First-principles data

Crystal; Space group; Theory; Result; experiment
YNbP; Pnma; r²SCAN; "density 6.14 g cm⁻³; energy relative to competing phases 137 meV per atom; cohesion energy 5.76 eV/atom; DOS(E_F) 0.45 per eV per atom"; -
LiLaSn; P6_3mc; r²SCAN; "density 5.40 g cm⁻³; energy relative to competing phases -56 meV per atom; cohesion energy 3.71 eV/atom; DOS(E_F) 0.12 per eV per atom"; -
Tl2IBr; Fm-3m; rev-vdW-DF2; "density 7.44 g cm⁻³; energy relative to competing phases 11 meV per atom"; -
SrAl2Te4; I422; r2SCAN+rVV10; "density 4.69 g cm⁻³; cohesion energy 3.76 eV/atom"; -
Zr3SiO8; I-42m; r²SCAN; "density 5.53 g cm⁻³; energy relative to competing phases 47 meV per atom; cohesion energy 7.24 eV/atom"; -
ZnIn2S4; P3m1; r²SCAN; "density 4.33 g cm⁻³; energy relative to competing phases 68 meV per atom; cohesion energy 3.34 eV/atom"; ZnIn2S4 ((III)a layered polytype, R3m): density 4.42 g/cm³
InCr3O6; R3; r2SCAN+U+rVV10; density 5.89 g cm⁻³; -
CaAlSi; P6_3/mmc; r²SCAN; "density 2.35 g cm⁻³; energy relative to competing phases 18 meV per atom; cohesion energy 3.87 eV/atom; DOS(E_F) 0.34 per eV per atom"; -